{"formula": "Zr2Se3S", "case": "two-dimensional crystal, +3% biaxial strain in its plane", "xc": "LDA (VWN)", "reciprocal of the direction-averaged inverse hole effective mass [mₑ]": 0.187}
{"formula": "Zn2Hg2S2TeSe", "sg": "Pm, no. 6", "xc": "PET-OMat-S (machine-learned potential)", "polycrystalline shear modulus in the Voigt-Reuss-Hill approximation [GPa]": 19.01, "VRH Young's modulus [GPa]": 50.47}